## CdPdO₃ [Cc, no. 9], (010) slab, 21.3 Å slab
hybrid DFT (HSE06) results
E_vac − E_CBM: 6.87 eV

## stishovite (silicon dioxide) [P4₂/mnm, no. 136], (001) slab, 8.1 Å slab
HSE06@PBE results
E_vac − E_CBM: 3.65 eV
expt.: SiO2 (phase not stated): electron affinity 0.9 eV

## ZrS₂ (zirconium(IV) sulfide) [P2₁/c, no. 14], (001) slab, 6.2 Å slab
DFT (PBE) results
E_vac − E_CBM: 5.29 eV

## LaLuO₃ (lanthanum lutetium oxide) [P2₁/m, no. 11], (001) slab, 13.3 Å slab
PBE+D4 results
E_vac − E_CBM: 1.21 eV

## ordered Zr₀.₅Ti₀.₅O₂ [P2₁, no. 4], (001) slab, 10.3 Å slab
revTPSS results
E_vac − E_CBM: 1.46 eV

## AlGa₂AsSb₂ [Imm2, no. 44], (100) slab, 8.6 Å slab
DFT (PBE) results
E_vac − E_CBM: 4.17 eV

## rocksalt magnesium sulphide [Fm3̄m, no. 225], (001) slab, 15.7 Å slab
HSE06@PBE results
E_vac − E_CBM: 2.33 eV

## ordered GaTe₀.₅S₀.₅, sheet
DFT (LDA) results
remark: doubtful
E_vac − E_CBM: 4.00 eV

## InGaO₃ [R3̄, no. 148], (0001) slab, 9.4 Å slab
PBE0@PBE results
E_vac − E_CBM: 3.85 eV

## tetragonal rutile stannic oxide, (100) slab, 11.9 Å slab
DFT (LDA) results
E_vac − E_CBM: 6.86 eV
expt.: SnO2 (rutile, P42/mnm): electron affinity 4.5 eV (approximate, from conduction band minimum versus vacuum)

## WMoS2Se2 [Pm], sheet, 1 layer
DFT (LDA) results
remark: doubtful
E_vac − E_CBM: 4.56 eV

## thortveitite-type Mg2As2O7 [C2/m], (110) surface, 10.4 Å film
DFT (PBE) results
E_vac − E_CBM: 4.32 eV